DFT results

r²SCAN with HSE06 band edges predicts that a Ca vacancy defect (VCa) in triclinic Ca5 Ge3 O11 (P-1, triclinic) (site 2i at 0.0 0.03 0.24) has an emission width at 300 K (electron capture at charge -1) of 0.73 eV.
r²SCAN with HSE06 band edges predicts that O-site F (F_{O}) in monoclinic O9 V2 Zn4 (P21, monoclinic) (site 2a at 0.01 0.18 0.08, in the growth that favours it most) has a formation energy with Fermi level in mid gap of -0.13 eV.
hybrid DFT (HSE06) predicts that the (001) surface of BaLa2Te4 (Cmcm) (ending in Te over La, from the bulk band edges) has an electron affinity of 4.0 eV.
DFT (r2SCAN) gives O-site N complexed with Si-site Mg (NO–MgSi) in α-quartz SiO2 (remark: Mg_Si–N_O(-3) may not be converged; Mg_Si–N_O can rearrange into a lower defect) a transition level above valence band (-2/-3) of 4.68 eV.